DFT results

r2SCAN+rVV10 predicts that SiMe3(NHSiMe3) adsorbed on GaN(0001), with OH on three in four of the top Ga atoms and H2O on the rest (coverage 0.95 per nm², intact) (remark: the slab has an unscreened polarization field; the surface is metastable, as it has a lower form) has an E$_{def}$,surf of 0.03 eV, an adsorbate deformation energy of 0.05 eV, an adsorbate-surface interaction energy relative to the deformed fragments of -0.69 eV and a dispersion component of the adsorption energy from the nonlocal correlation functional of -0.47 eV.

r2SCAN+rVV10 gives MoCl$_{5}$ on chlorinated monoclinic HfO$_{2}$($\bar{1}$11) with 2.3 singly coordinated (terminal) and 6.9 bridging Cl per nm² (coverage 0.76 per nm², intact) an E$_{def}$,surf of 0.07 eV, an adsorbate deformation energy of 0.35 eV, an adsorbate-surface interaction energy relative to the deformed fragments of -1.00 eV, a dispersion component of the adsorption energy from the nonlocal correlation functional of -0.45 eV, a ΔZPVE upon adsorption of 0.02 eV and a highest normal-mode wavenumber of the adsorbate in the harmonic approximation of 420 cm^-1.